LiLa2HO3 (Immm, #71), (011) facet, a half layer of LiH termination above O, from the bulk band edges by r2SCAN meta-GGA → ionization potential 4.85 eV
GdV2Al20 (Fd-3m, #227), (100) facet, 2 Al termination above 4 Al (out of GdAl4) and 2 Al by r2SCAN meta-GGA → work function 4.56 eV
AgZnPO4 (P21/c, #14), (021) facet, ZnO termination above AgO2 by r2SCAN meta-GGA → surface energy 0.56 J/m²
SrCo2As2 (I4/mmm, #139) by r2SCAN meta-GGA → net moment 0.00 μB per atom
CaPaBr6 (C2/m, #12) by r2SCAN+rVV10 → layer electron affinity 4.27 eV, layer net moment 1 μB per formula unit, layer thickness between outermost nuclei 3.88 Å, layer spacing in the crystal 5.86 Å, shortest contact between layers 3.92 Å
K2Zn(H2P2O7)2·2H2O (P-1, #2), zinc on the potassium site, at the defect's most favorable μ limit by r2SCAN with HSE06 band edges → formation energy with Fermi level at valence band top (charge +1) -1.20 eV, formation energy with Fermi level at valence band top (charge 0) 3.04 eV, formation energy with Fermi level at valence band top (charge -1) 7.83 eV
ThCr2Si2-type SrCo2Si2 (I4/mmm), dilute Mn solute by r2SCAN meta-GGA (remark: it replaces Co; with a chemical potential of -0.22 eV for the replaced atom) → heat of solution from its element 0.31 eV
scheelite-type SrCrO4, oxygen-site fluorine, at the defect's most favorable μ limit by r2SCAN with HSE06 band edges (remark: further charges may be stable) → formation energy with Fermi level in mid gap 0.71 eV
Mg3CoCl8 (R-3m, #166) by r2SCAN+U+rVV10 → exfoliation energy 11.7 meV/Å², exfoliation energy 44 meV/atom, layer ionisation energy 8.01 eV, layer electron affinity 4.58 eV, layer thickness between outermost nuclei 2.75 Å
Y2(CN2)3 (R-3c, #167), nitrogen-site phosphorus, in equilibrium with the host's decomposition products by r2SCAN with HSE06 band edges (remark: further charges may be stable) → formation energy with Fermi level in mid gap 3.20 eV
hexagonal WC, dilute Zn solute by r2SCAN meta-GGA (remark: it replaces W) → heat of solution at saturation 4.39 eV, change of volume 0.3 Å³ per solute atom
Ni1.5Mg0.5GeO4 (Fd-3m, #227), random alloy by HSE06 hybrid DFT → computed band gap 4.07 eV
WC-type ZrTe, (10-10) facet, Zr termination above Te by r2SCAN meta-GGA → work function 3.59 eV
Ga4SnS7 (Pc), Sb on Sn's site by r2SCAN with HSE06 band edges → transition level above valence band (+1/0) 2.24 eV, transition level below conduction band (+1/0) 1.00 eV, transition level above valence band (0/-1) 2.26 eV, transition level below conduction band (0/-1) 0.98 eV, transition level above valence band (-1/-3) 2.51 eV, transition level below conduction band (-1/-3) 0.73 eV
LiInP2O7 (P21, #4), (010) facet, a half layer of In termination above O by r2SCAN meta-GGA → mean surface energy 1.02 J/m², mean tensile surface stress averaged over directions -0.6 N/m
BaCa(O2)2 (P-1, #2), (001) facet, O termination above Ba, from the bulk band edges by HSE06 hybrid DFT → ionization potential 5.50 eV